DFT results

gaseous IrCp(CO)(NCMe), name: (acetonitrile)(carbonyl)(cyclopentadienyl)iridium / ωB97M-V without VV10//ωB97X-D3(BJ) / permanent electric dipole moment: 3.75 D
reaction Ru(cymene)(tmm)* + O* → Ru(cyclo[C(CH(CH3)2)CHCHC(CH2)CHCH])(tmm)* + OH* on Ru(0001) precovered with 5.0 O per nm², 1.59 nm² cell, cymene: p-cymene, tmm: trimethylenemethane / r²SCAN+rVV10//rev-vdW-DF2 (remark: the same calculation in rev-vdW-DF2 missed its lab check on clean surfaces' barriers) / E$_{a}$ relative to separately adsorbed reactants: 1.28 eV
elementary step Si$_{3}$H$_{8}$* → SiH$_{3}$SiH$_{2}$SiH$_{2}$* + H* on CoSi$_{2}$(111) (Si termination) with CO pre-adsorbed at 3.6 per nm², in-plane cell area 1.12 nm² / r²SCAN+rVV10//rev-vdW-DF2 (remark: the same calculation in rev-vdW-DF2 missed its lab check on clean surfaces' barriers; the clean surface's value is doubtful; it binds differently on the clean surface) / difference in gas-referenced transition-state energy between the covered and clean surfaces (covered − clean): 0.31 eV
clean Ir(111) surface, band of the Mo-O stretch of O bonded to Ir and Mo (one mode per cell) at the reacting site after the step MoO2Cl* → MoO2* + Cl* (earlier: MoO2Cl2 dissociates at its bond to Cl), in-plane cell area of 1.0 nm² / r²SCAN+rVV10 (remark: the product may have lower forms) / average bond length for the stretching mode: 1.802 Å / Cartesian interatomic force constant along the bond: 27.2 eV/Å²
(001) facet of monoclinic HfO$_{2}$ hydroxylated to 7.6 bridging OH sites per nm², band of the O-H stretch of hydrogen-bonded OH bonded to two Hf (the lower in wavenumber of 2 such; one mode per cell) at the reacting site after the step O-H* + (O)2HfCl2* → (O)3HfCl* + HCl (earlier: HfCl4 binds at O-H and loses Cl as HCl, then the grafted group loses Cl as HCl to another O-H; one surface proton had also moved), in-plane cell area of 1.1 nm² / rev-vdW-DF2 (remark: the product may have lower forms) / average bond length for the stretching mode: 1.020 Å
HCl on Cl-precovered (8.2 Cl/nm²) Ru/Si-terminated CsCl-type RuSi(110), in-plane cell area 0.97 nm² / rev-vdW-DF2 (remark: the surface itself rearranges; the layer has a lower arrangement that the search missed; the search may have missed a lower arrangement of the layer) / r(Cl–H) within the adsorbate: 1.30 Å
β-Ga$_{2}$O$_{3}$, Ca–C defect pair (Ca$_{\mathrm{Ga}}$–C$_{\mathrm{O}}$), ground-state structure at each charge state q / DD-r²SCAN (remark: the supercell may bias an open shell's anisotropy; not checked against measurements) / lowest principal value of the force dipole tensor at defect charge q = 0 (positive when it dilates the crystal): 9.3 eV / middle principal value of the elastic dipole tensor P$_{ij}$ at q = 0 (positive = expands the crystal): 20.8 eV / largest principal value of the elastic dipole tensor in charge state 0 (positive for lattice expansion): 22.3 eV
pristine TiN (100) facet, surface Ti atom (bonded to 5 N, and to C of the adsorbate; 0.1 Å below the adsorbate-free surface's top heavy atom) beside the adsorbed product of the step W(CO)6 → W(CO)5* + CO*, areal coverage of 0.86 per square nanometer / r²SCAN ΔSCF on r²SCAN+rVV10 geometries (remark: its lab check passed, but had no case like this; the program warned about the relaxation's electronic state; its calibration, in a metal, may not carry over; the product may have lower forms) / Ti 2p3/2 core-level binding energy (CLBE, Fermi-level reference, aligned to one measured peak): 454.64 eV
Mo solute occupying a host-atom site in the Σ5 (210)/[001] symmetric tilt GB of fcc Cu, boundary area 0.14 nm² per molybdenum atom, laterally clamped tension normal to the boundary at 0 K, bicrystal with 30 sites, least width 3.6 Å, boundary spacing 12 Å, clean bicrystal length as gauge length, tension counted positive / r2SCAN meta-GGA (remark: not fully relaxed) / σ$_{n}$ at ε = 27%: 14.6 GPa
amorphous In-Ga-Zn-O (In:Ga:Zn = 1:2:1), Zn atom (bonded to 5 O; 2.81 Å from the defect) at interstitial H (charge -1; as a hydroxyl; nearest metals Ga at 2.3 Å, Ga at 2.3 Å, Zn at 2.8 Å, Zn at 3.0 Å and In at 3.0 Å) / LAK on r²SCAN geometries (remark: such values missed their lab check; a learned potential made the glass; metals trap two of the electrons, and in HSE06 such forms are almost never as stable as charge +1; includes a lasting rearrangement of the glass) / C_Q(⁶⁷Zn): 23.9 MHz
one N atom on free-standing monolayer h-BN with a six-atom hole (one ring), where it lands / RPBE-D3(0) on r²SCAN+rVV10 geometries / total m$_{spin}$: 1 Bohr magnetons
HBr/GaAs(100)(2×2) with As–S dimer termination, molecular adsorbate, areal density 0.78 nm⁻² / HSE06-D3//r²SCAN+rVV10 (remark: not checked against measurements) / adsorption energy (negative if bound): -0.48 eV